Simulation summary

Formula & Symmetry & Case & Functional & Remark & Result \\
\hline
hexagonal HINi & P63/mmc, hexagonal & (11-20) slab, 6.6 Å thin film & vdW-DF & doubtful & density of states N(E) averaged over approximately E_F ± 0.2 eV 0.442 states/eV per atom \\
trigonal CrMn3Te4 & P-3m1, trigonal & (10-10) slab, 3.6 Å thin film & DFT (PBEsol) & not the ground state; doubtful & surface energy γ 0.60 J/m2 \\
Li4Sr3PbN4 & I-42m & - & vdW-DF-C09 & - & orientationally averaged effective hole mass (harmonic average) 2.243 m0 \\
orthorhombic Pd3Rb2Te4 & Fddd, orthorhombic & - & DFT (PBE) & - & heat of formation -0.65 eV per atom \\
rhombohedral GeSi7 & R3m, rhombohedral & As substituting for Ge, +1% biaxial strain in the (0001) plane (cubic {111}), 1 in 4 substituted & MACE-MPA-0 (machine-learned potential) & - & substitution energy E_sub 0.09 eV \\
graphite (carbon) & P63/mmc, hexagonal & two-dimensional (2D) nanosheet, N = 2 layers & DFT-LDA & - & frequency of the lowest Γ-point optical mode (negative values denote imaginary frequencies) 31.64 1/cm \\
orthorhombic SSe2Te2Zn5 & Imm2, orthorhombic & - & optB88-vdW & - & calculated widest band gap in the vicinity of the Fermi level 0.868 eV; calculated highest occupied to lowest unoccupied eigenvalue gap 0.868 eV \\
HfSTe & P-1 & - & PBE+D3(BJ) & doubtful: it relaxed to a cell whose proportions differ from the given one's by over 8% & density of states N(E) averaged over approximately E_F ± 0.4 eV 0.148 states/eV per atom \\